Crystal & Symmetry & System & Functional & Remark & Work function [eV] \\
\hline
Co1 Ni2 Sr1(11-20) slab & R-3m, rhombohedral & d$_{slab}$ = 4.0 Å & r2SCAN & - & 3.6 \\
Fe1 Ir5(0 1 0) slab & Cm, monoclinic & d$_{slab}$ = 4.1 Å & LDA & - & 4.8 \\
Ge2 Rh3 Zr1(10-10) slab & P6$_3$/mmc, hexagonal & d$_{slab}$ = 7.3 Å & LDA & - & 4.9 \\
Fe7 V6(10-11) slab & R-3m, rhombohedral & d$_{slab}$ = 3.9 Å & r2SCAN+rVV10 & doubtful & 4.2 \\
Si2 V1 Zr2(1 0 0) slab & P4/mbm, tetragonal & d$_{slab}$ = 9.9 Å & r2SCAN & - & 3.6 \\
In1 La1 Ni2(10-10) slab & R-3m, rhombohedral & d$_{slab}$ = 7.7 Å & BLYP & - & 2.3 \\
Ba5 Ca1 & - & (10-10) film, ~13 Å thick ({11-20} of the parent hexagonal lattice), outermost Ba replaced by Sr & PBEsol & - & 2.6 \\
N5 Nb3 Ti2(0 0 1) slab & C2/m, monoclinic & d$_{slab}$ = 9.7 Å & r2SCAN & - & 3.1 \\
RhAg8 & I4/mmm & (001) surface, 6.1 Å film & r2SCAN & doubtful & 4.3 \\
Bi1 Ca1(1 1 0) slab & P4/mmm, tetragonal & d$_{slab}$ = 10.5 Å & BEEF-vdW & - & 3.6 \\
Al2 B6 Mg1 & - & (10-10) film, ~14 Å thick ({11-20} of the parent hexagonal lattice), outermost Al replaced by Ga & LDA & - & 5.0 \\
Co2 Fe1 Sb2 Sc1(0 1 0) slab & Pmn2$_1$, orthorhombic & d$_{slab}$ = 8.2 Å & r2SCAN & doubtful & 3.8 \\
Ag2 Ga1 Sr2(1 0 0) slab & C2/c, monoclinic & d$_{slab}$ = 10.0 Å & SOGGA & - & 2.5 \\
Mo5 Nb2 Ta1(1 0 0) slab & I4/mmm, tetragonal & d$_{slab}$ = 4.5 Å & rMS-RPBEl & - & 4.3 \\
Cu1 Sr2(0 1 0) slab & Pnma, orthorhombic & d$_{slab}$ = 8.6 Å & rev-vdW-DF2 & - & 2.8 \\
ScPtSn & F-43m & (110) surface, 6.7 Å film & r2SCAN & - & 4.0 \\